ordered BaHf₀.₇₅Ti₀.₂₅O₃ (Im-3m) by r2SCAN+rVV10 => shear modulus G 114 GPa, tensile modulus 282 GPa